DFT results

At the r²SCAN level, AsGa (+1.2% equibiaxial strain in (110)) shows a strain energy of 3.294 meV per atom and a direction-averaged in-plane stress σ_ip (positive for tension) of 1.887 GPa.

At the r²SCAN level, AlBN2 in No. 160 (+2% equibiaxial strain in (0001)) shows a strain energy of 11.16 meV per atom and a direction-averaged in-plane stress σ_ip (positive for tension) of 11.01 GPa.